## amorphous HfO2/amorphous Al2O3 heterostructure, Hf atom (bonded to 5 O at 1.89 to 2.37 Å; 1.7 Å from the defect's centre; 0.5 Å into the amorphous HfO2 from the interface) at an O vacancy (charge 0; 0.5 Å into the amorphous HfO2 from the interface) in a stack
PBEsol ΔSCF on HSE06 geometries results
remark: atoms' shifts narrowly missed their lab check; one small model of the interface; the frozen core made Hf's shifts 21% too large in test molecules
Hf 4f binding energy shift relative to the average inside the defect-free amorphous HfO2: -0.29 eV
initial-state component of the Hf 4f binding-energy shift, referenced to the average peak position inside the pristine a-HfO2: -0.15 eV
screening contribution to the Hf 4f binding-energy shift with respect to the average inside the a-HfO2 without the defect: -0.14 eV

## gaseous FeI2(CO)3, name: tricarbonyldiiodoiron
binary-encounter-Bethe (BEB) theory on G0W0 levels//ωB97X-D3(BJ) results
remark: not checked against measurements; a ground state's spin is unsure
maximum total ionisation cross section by electron impact: 22.6 Å²
electron energy at the ionization cross section maximum: 74 eV